DFT results

ZrHf7Si8 (space group Pmmm) (at 8 GPa) was studied in DFT (r2SCAN), where its atomic volume equals 16.4 Å3/atom. Within DFT-PBE, InSc2AlN4 (space group P-4m2) (-0.75% uniaxial strain along [100]) is found to have an atomic volume of 13.9 Å3/atom. Hg2TeS (space group P4/mmm) (at 1 GPa) was studied in DFT (LDA), where its atomic volume equals 23.1 Å3/atom. Within DFT-PBEsol, TaRu2IrO8 (space group Imm2) (at 10 GPa) is found to have an atomic volume of 10.4 Å3/atom. ordered Cd0.5Zn0.5O (space group P3m1) (-1.5% biaxial strain in the (0001) plane) was studied in SevenNet-l3i5 (machine-learned potential), where its atomic volume equals 14.4 Å3/atom. Within DFT-PBE, Nb2Mo2Se5S (space group Pm) is found to have an atomic volume of 19.5 Å3/atom. In2GaSe3 (space group C2/m) was studied in PBE+D3(BJ), where its atomic volume equals 24.8 Å3/atom. Pb2TiSnO6 (space group Pmm2) was studied in DFT-PBE, where its atomic volume equals 13.8 Å3/atom.